{"compound": "Ti6In2N", "space_group": "P-3m1, trigonal", "method": "PET-OMat-S (machine-learned potential)", "remark": "doubtful: the cell is unstable against strain in DFT", "VRH shear modulus G [GPa]": 57.82, "polycrystalline Young's modulus (Hill) [GPa]": 148.6, "C11 [GPa]": 188.4, "C12 [GPa]": 75.84, "C13 [GPa]": 71.12, "C33 [GPa]": 228.2}
{"compound": "RbNaPo", "space_group": "P4/nmm, tetragonal", "method": "PET-MAD-S 1.6 (machine-learned potential)", "VRH shear modulus G [GPa]": 7.92, "polycrystalline Young's modulus (Hill) [GPa]": 20.13, "C11 [GPa]": 29.12, "C12 [GPa]": 4.55, "C13 [GPa]": 11.55, "C33 [GPa]": 19.07}
{"compound": "ordered Ca0.5Sr0.5S0.5Te0.5", "space_group": "R3m, rhombohedral", "method": "PET-MAD-S 1.6+D3(BJ) (machine-learned potential)", "VRH shear modulus G [GPa]": 29.65, "polycrystalline Young's modulus (Hill) [GPa]": 73.54, "C11 [GPa]": 81.68, "C12 [GPa]": 25.40, "C13 [GPa]": 33.06, "C33 [GPa]": 78.12}
{"compound": "SrBiCuS2Se", "space_group": "Cmcm, orthorhombic", "method": "PET-OMat-S (machine-learned potential)", "VRH shear modulus G [GPa]": 21.55, "polycrystalline Young's modulus (Hill) [GPa]": 55.65, "Poisson's ratio from the Hill-averaged bulk and shear moduli": 0.291, "aggregate compressional wave velocity V_P [km/s]": 3.580, "v_t (polycrystal) [km/s]": 1.943, "θ_D from the mean sound velocity [K]": 222.5}
{"compound": "W4Ag", "space_group": "I4/m, tetragonal", "method": "SevenNet-l3i5 (machine-learned potential)", "VRH shear modulus G [GPa]": 71.74, "polycrystalline Young's modulus (Hill) [GPa]": 196.5, "C11 [GPa]": 372.4, "C12 [GPa]": 166.3, "C13 [GPa]": 217.7, "C33 [GPa]": 309.9}
{"compound": "stolzite (lead tungsten oxide)", "method": "PBEsol", "VRH shear modulus G [GPa]": 25.02, "polycrystalline Young's modulus (Hill) [GPa]": 67.52, "C11 [GPa]": 114.9, "C12 [GPa]": 72.40, "C13 [GPa]": 52.93}
{"compound": "Hf2NbIn", "space_group": "Cmcm, orthorhombic", "method": "PET-OMat-S (machine-learned potential)", "VRH shear modulus G [GPa]": 46.28, "polycrystalline Young's modulus (Hill) [GPa]": 122.4, "Poisson's ratio from the Hill-averaged bulk and shear moduli": 0.322, "aggregate compressional wave velocity V_P [km/s]": 3.962, "v_t (polycrystal) [km/s]": 2.029, "θ_D from the mean sound velocity [K]": 245.8}
{"compound": "TaCoAl", "space_group": "P-62m", "method": "SevenNet-l3i5 (machine-learned potential)", "VRH shear modulus G [GPa]": 35.80, "polycrystalline Young's modulus (Hill) [GPa]": 101.8, "C11 [GPa]": 258.0, "C12 [GPa]": 173.9, "C13 [GPa]": 221.1, "C33 [GPa]": 245.1}
{"compound": "lithium ruthenate (Li2RuO3)", "space_group": "C2/c, monoclinic", "system": "C2 order with 56% unlike pairs", "method": "MACE-MPA-0 (machine-learned potential)", "VRH shear modulus G [GPa]": 51.14, "polycrystalline Young's modulus (Hill) [GPa]": 130.2, "ω_max(Γ) of the simulation cell [cm-1]": 498.8, "total-energy difference E − E(ordered Immm) [meV/atom]": 3.048, "Poisson's ratio from the Hill-averaged bulk and shear moduli": 0.273, "aggregate compressional wave velocity V_P [km/s]": 5.798}
{"compound": "RuFe2ZnC", "space_group": "P4/mmm, tetragonal", "method": "MACE-MPA-0 (machine-learned potential)", "VRH shear modulus G [GPa]": 93.86, "polycrystalline Young's modulus (Hill) [GPa]": 241.5, "C11 [GPa]": 322.1, "C12 [GPa]": 120.0, "C13 [GPa]": 104.9, "C33 [GPa]": 396.4}
{"compound": "Be4OsGe", "space_group": "F-43m, cubic", "method": "MACE-MPA-0 (machine-learned potential)", "VRH shear modulus G [GPa]": 108.1, "polycrystalline Young's modulus (Hill) [GPa]": 290.0, "C11 [GPa]": 485.2, "C12 [GPa]": 215.6, "C44 [GPa]": 93.17, "Poisson's ratio from the Hill-averaged bulk and shear moduli": 0.342}
{"compound": "SbGaO3", "space_group": "Cm", "method": "PBEsol", "VRH shear modulus G [GPa]": 41.06, "polycrystalline Young's modulus (Hill) [GPa]": 105.4, "optical transition energy (median) [eV]": 6.469, "Poisson's ratio from the Hill-averaged bulk and shear moduli": 0.283, "aggregate compressional wave velocity V_P [km/s]": 4.695}
{"compound": "Ga6Se5S", "space_group": "P3m1, trigonal", "method": "rev-vdW-DF2", "VRH shear modulus G [GPa]": 18.72, "polycrystalline Young's modulus (Hill) [GPa]": 46.53, "C11 [GPa]": 93.33, "C12 [GPa]": 23.77, "C13 [GPa]": 11.16}
{"compound": "Ni3Pt2Ag", "space_group": "Cm, monoclinic", "method": "SevenNet-0 (machine-learned potential)", "VRH shear modulus G [GPa]": 53.44, "polycrystalline Young's modulus (Hill) [GPa]": 146.7, "Poisson's ratio from the Hill-averaged bulk and shear moduli": 0.372, "aggregate compressional wave velocity V_P [km/s]": 4.400, "v_t (polycrystal) [km/s]": 1.983, "θ_D from the mean sound velocity [K]": 278.1}
{"compound": "ordered In0.125Al0.875As0.875P0.125", "space_group": "Cm, monoclinic", "method": "PET-OMat-S (machine-learned potential)", "VRH shear modulus G [GPa]": 38.21, "polycrystalline Young's modulus (Hill) [GPa]": 96.05, "Poisson's ratio from the Hill-averaged bulk and shear moduli": 0.257, "hardness (Vickers, empirical estimate) [GPa]": 5.770, "aggregate compressional wave velocity V_P [km/s]": 5.588, "v_t (polycrystal) [km/s]": 3.197}
{"compound": "Ni2Co7", "space_group": "Immm", "method": "EAM (force field)", "VRH shear modulus G [GPa]": 66.21, "polycrystalline Young's modulus (Hill) [GPa]": 176.7, "Poisson's ratio from the Hill-averaged bulk and shear moduli": 0.334, "aggregate compressional wave velocity V_P [km/s]": 5.497, "v_t (polycrystal) [km/s]": 2.743, "θ_D from the mean sound velocity [K]": 410.6}
{"compound": "perovskite magnesium metagermanate", "space_group": "Pnma, orthorhombic", "method": "r2SCAN", "VRH shear modulus G [GPa]": 128.2, "polycrystalline Young's modulus (Hill) [GPa]": 321.3, "Poisson's ratio from the Hill-averaged bulk and shear moduli": 0.253, "aggregate compressional wave velocity V_P [km/s]": 8.593, "v_t (polycrystal) [km/s]": 4.943, "observed": "MgGeO3 (ilmenite structure, R-3): longitudinal speed of sound = 7.97 km/s (polycrystal), transverse speed of sound = 4.21 km/s (polycrystal)"}
{"compound": "Zr2VNiGe2", "space_group": "P-4m2, tetragonal", "method": "MACE-MPA-0 (machine-learned potential)", "VRH shear modulus G [GPa]": 74.67, "polycrystalline Young's modulus (Hill) [GPa]": 190.8, "C11 [GPa]": 208.8, "C12 [GPa]": 111.4, "C13 [GPa]": 97.21, "C33 [GPa]": 258.3}
{"compound": "ordered Cr2Al0.5Ga0.5", "space_group": "Cmmm, orthorhombic", "method": "PET-OMat-S (machine-learned potential)", "VRH shear modulus G [GPa]": 90.67, "polycrystalline Young's modulus (Hill) [GPa]": 221.8, "Poisson's ratio from the Hill-averaged bulk and shear moduli": 0.223, "aggregate compressional wave velocity V_P [km/s]": 6.160, "v_t (polycrystal) [km/s]": 3.678, "θ_D from the mean sound velocity [K]": 521.1}
{"compound": "Hf4SnS7Se3", "space_group": "P3m1, trigonal", "method": "PET-OMAD-S+D3(BJ) (machine-learned potential)", "VRH shear modulus G [GPa]": 31.41, "polycrystalline Young's modulus (Hill) [GPa]": 76.78, "C11 [GPa]": 132.7, "C12 [GPa]": 28.70, "C13 [GPa]": 16.28, "C33 [GPa]": 60.26}
{"compound": "CsBiSe2", "space_group": "R3m, rhombohedral", "method": "PET-MAD-S 1.6 (machine-learned potential)", "VRH shear modulus G [GPa]": 17.35, "polycrystalline Young's modulus (Hill) [GPa]": 44.09, "C11 [GPa]": 51.80, "C12 [GPa]": 21.10, "C13 [GPa]": 20.34, "C33 [GPa]": 61.93}
{"compound": "BeCdSiO4", "space_group": "I-4, tetragonal", "system": "on the lattice of BeCdGeO4", "method": "SevenNet-0+D3(BJ) (machine-learned potential)", "VRH shear modulus G [GPa]": 51.14, "polycrystalline Young's modulus (Hill) [GPa]": 127.1, "C11 [GPa]": 172.5, "C12 [GPa]": 60.18, "C13 [GPa]": 56.69, "C33 [GPa]": 89.63}
{"compound": "BaSrScFeO6", "space_group": "F-43m, cubic", "system": "on the lattice of BaSrScTiO6", "method": "PBEsol", "VRH shear modulus G [GPa]": 67.50, "polycrystalline Young's modulus (Hill) [GPa]": 169.5, "C11 [GPa]": 203.1, "C12 [GPa]": 72.04, "C44 [GPa]": 68.85, "largest local spin magnetic moment μ_spin [Bohr magnetons]": 2.248}
{"compound": "FeCoNi14", "space_group": "Amm2, orthorhombic", "method": "MACE-MPA-0 (machine-learned potential)", "VRH shear modulus G [GPa]": 93.81, "polycrystalline Young's modulus (Hill) [GPa]": 244.6, "Poisson's ratio from the Hill-averaged bulk and shear moduli": 0.303, "aggregate compressional wave velocity V_P [km/s]": 6.123, "v_t (polycrystal) [km/s]": 3.252, "θ_D from the mean sound velocity [K]": 487.1}
{"compound": "Ga4As3Bi", "space_group": "P-43m, cubic", "method": "LDA", "VRH shear modulus G [GPa]": 35.00, "polycrystalline Young's modulus (Hill) [GPa]": 89.15, "C11 [GPa]": 99.13, "C12 [GPa]": 48.85, "C44 [GPa]": 43.69, "Poisson's ratio from the Hill-averaged bulk and shear moduli": 0.274}
{"compound": "ordered Zn0.5Cd0.5H2F4", "space_group": "F222, orthorhombic", "method": "SevenNet-0+D3(BJ) (machine-learned potential)", "VRH shear modulus G [GPa]": 21.02, "polycrystalline Young's modulus (Hill) [GPa]": 57.46, "Poisson's ratio from the Hill-averaged bulk and shear moduli": 0.367, "aggregate compressional wave velocity V_P [km/s]": 4.910, "v_t (polycrystal) [km/s]": 2.253, "θ_D from the mean sound velocity [K]": 356.1}
{"compound": "Pb3S2Te", "space_group": "C2/m, monoclinic", "system": "C2/m order", "method": "PET-OMat-S (machine-learned potential)", "VRH shear modulus G [GPa]": 22.77, "polycrystalline Young's modulus (Hill) [GPa]": 58.67, "ω_max(Γ) of the simulation cell [cm-1]": 178.4, "total-energy difference E − E(ordered C2/c) [meV/atom]": -7.259, "Poisson's ratio from the Hill-averaged bulk and shear moduli": 0.288, "aggregate compressional wave velocity V_P [km/s]": 3.182}
{"compound": "Rb2CaMgSb2", "space_group": "Ima2", "method": "PET-MAD-S 1.6 (machine-learned potential)", "VRH shear modulus G [GPa]": 12.68, "polycrystalline Young's modulus (Hill) [GPa]": 31.53, "ω_max(Γ) of the simulation cell [cm-1]": 252.8, "total-energy difference E − E(ordered P-4m2) [meV/atom]": 3.298, "Poisson's ratio from the Hill-averaged bulk and shear moduli": 0.243, "aggregate compressional wave velocity V_P [km/s]": 3.243}
{"compound": "Co4Pd5Ni", "space_group": "P2/m, monoclinic", "method": "EAM (force field)", "VRH shear modulus G [GPa]": 60.52, "polycrystalline Young's modulus (Hill) [GPa]": 163.7, "Poisson's ratio from the Hill-averaged bulk and shear moduli": 0.352, "aggregate compressional wave velocity V_P [km/s]": 5.046, "v_t (polycrystal) [km/s]": 2.410, "θ_D from the mean sound velocity [K]": 341.7}
{"compound": "PoSbBr", "space_group": "P3m1, trigonal", "method": "vdW-DF-cx", "VRH shear modulus G [GPa]": 18.29, "polycrystalline Young's modulus (Hill) [GPa]": 46.89, "C11 [GPa]": 64.92, "C12 [GPa]": 19.15, "C13 [GPa]": 26.52}
{"compound": "PaAsTe", "space_group": "P4/nmm", "method": "SevenNet-l3i5 (machine-learned potential)", "VRH shear modulus G [GPa]": 28.78, "polycrystalline Young's modulus (Hill) [GPa]": 75.95, "C11 [GPa]": 97.60, "C12 [GPa]": 56.83, "C13 [GPa]": 51.59, "C33 [GPa]": 116.1}
{"compound": "zirconium disilicide (ZrSi2)", "space_group": "P6422, hexagonal", "method": "PET-OMat-S (machine-learned potential)", "VRH shear modulus G [GPa]": 76.87, "polycrystalline Young's modulus (Hill) [GPa]": 190.1, "C11 [GPa]": 222.4, "C12 [GPa]": 53.53, "C13 [GPa]": 65.35, "C33 [GPa]": 277.6, "observed": "ZrSi2 (Cmcm): Young's modulus = 234.8 GPa (ceramic, 293 K, hot pressed, grain size 20-30 um)"}